First-principles data

[r²SCAN] LaBO3 (P213, no. 198): formation energy = -3.23 eV per atom
[HSE06] HfF3 (Pnma, no. 62): calculated bandgap = 2.30 eV
[r2SCAN+rVV10] LaSb3Se6 (P21/m, no. 11): modulus of rigidity = 13 GPa, Young's modulus of elasticity = 34 GPa
[PBEsol] Ni12Si3Sb (Im-3m, no. 229): crystal density = 8.68 g/cc, ΔE vs. competing phases = 17 meV per atom, D(E_F) = 0.26 per eV per atom
[r2SCAN+rVV10] Sc2Sn3Br12 (R3c): bulk modulus K = 20 GPa
[r2SCAN0] Y3AlSi5ON10 (P2, no. 3): formation energy = -1.69 eV per atom
[PBEsol] Hf3NiAu2Al2Sn (Imm2, no. 44): calculated smallest valence-to-conduction band separation at the same k-point = 0.42 eV, calculated fundamental gap including spin–orbit effects = 0.41 eV
[r2SCAN+rVV10] RbBa2PCl2 (P63/mmc, no. 194): magnetic moment = 0.00 μ_B/atom
[r²SCAN] MgTiO3 (P21/c, no. 14): crystal density = 4.02 g/cc, ΔE vs. competing phases = 69 meV per atom, cohesive energy of the solid = 6.16 eV per atom; vs experiment: MgTiO3 (geikielite, ilmenite type, R-3): density = 3.896 g/cm³ (299 K, X-ray diffraction)
[r2SCAN+rVV10] In7AsP6 (Cmc21, no. 36): modulus of rigidity = 32 GPa
[r2SCAN+rVV10] Pb4O3I2 (Pbam, no. 55): magnetic moment = 0.00 μ_B/atom
[r²SCAN] Th2GeTe (R-3m, no. 166): modulus of rigidity = 38 GPa, Young's modulus of elasticity = 98 GPa
[r²SCAN] Hf2CN (R-3m, no. 166): modulus of rigidity = 199 GPa, Young's modulus of elasticity = 477 GPa
[a calculation of effective masses (r2SCAN on HSE06's structure, without spin-orbit coupling)] Mg3BeS4 (I-42m, no. 121): electron density-of-states effective mass = 0.45 m_0, DOS effective mass m_d* for holes = 3.84 m_0, average effective mass of holes = 1.50 m_0, smallest splitting between the lowest and next conduction bands near the conduction band minimum = 0.35 eV, smallest principal value of the conduction-band effective mass tensor = 0.41 m_0, maximum directional electron effective mass = 0.55 m_0
[HSE06] SrCa(SO4)2 (Amm2, no. 38): calculated smallest valence-to-conduction band separation at the same k-point = 8.30 eV
[PBEsol ΔSCF] GdLuSiO5 (P21/c): Stokes shift of the Ce³⁺ emission = 0.49 eV